Simulation summary

formula; symmetry; system; functional; result
BaSrAu4; P6/mmm; neutral Sr vacancy, 24-atom cell, from the pure elements; PBEsol; formation energy 3.5 eV
cubic Ru12NbTa3; Im-3m; -; PET-MAD-S 1.6 (machine-learned potential); "transverse speed of sound in a polycrystal 2.538 km/s; elastic Debye temperature 347.6 K"